Q: What does DFT (PBEsol) give for the band of the O-H stretch of OH bonded to Hf (the higher in wavenumber of 2 such; one mode per cell) at the reacting site after the step Hf-O-H* + SiH3(NiPr2) → Hf-O-SiH3* + HNiPr2 (earlier: HfCl4 binds at O-H and loses Cl as HCl, then H2O replaces the grafted group's Cl with OH, releasing HCl (three times)) on α-cristobalite SiO2(101) surface with 4.9 single silanol groups per nm² (supercell cross-section 1.6 nm²) (remark: such values missed their lab check in r2SCAN+rVV10; the product may have lower forms)?
A: The harmonic frequency is 3753 cm^-1.